DFT results

- PtAuIn4 [R-3m]: MACE-MPA-0 (machine-learned potential) lowest zone-center optical phonon frequency (negative if imaginary) 45.10 cm^-1